Compound  Symmetry  Functional  Density of electronic states g(E) within roughly 0.4 eV on either side of the Fermi level [states/eV per atom]
P1 Sb2 Y3  #12  DFT (PBEsol)  0.202